With r2SCAN+rVV10, we obtain for monoclinic Ba$_{2}$LaTe$_{3}$ [C2/m] a calculated energy band gap of 0.0 eV.
Calculations on orthorhombic CsCdCmSe$_{3}$ [Cmcm] with r2SCAN+rVV10 yield a calculated energy band gap of 2.5 eV.
With DFT-r2SCAN, we obtain for orthorhombic CeMg$_{2}$TiN$_{4}$ [Pmn2$_{1}$] a calculated energy band gap of 1.6 eV.
Calculations on orthorhombic Na$_{2}$LiCdBr$_{5}$ [Cmc2$_{1}$] with r2SCAN+rVV10 yield a calculated energy band gap of 3.5 eV.